DFT results

Calculations on the m-ZrO2(-101) surface (P21/c phase) (with water at a chemical potential of -1.0 eV from a free molecule's energy at 0 K, lowest termination found) with r2SCAN+rVV10 (remark: this method missed its lab check) yield a surface energy of 1.08 J/m². Calculations on the m-Hf0.5Zr0.5O2(110) surface (P21/c phase) (bare, lowest termination found) with r2SCAN+rVV10 (remark: not checked against measurements) yield a surface energy of 1.81 J/m². With r2SCAN+rVV10, we obtain for the (010) surface of antipolar orthorhombic (Pbca) HfO2 (long axis a, bare, lowest termination found) (remark: not checked against measurements) a surface energy of 2.23 J/m². With r2SCAN+rVV10, we obtain for the (100) surface of rutile (P42/mnm) SnO2 (bare, lowest termination found) (remark: not checked against measurements) a surface energy of 1.68 J/m².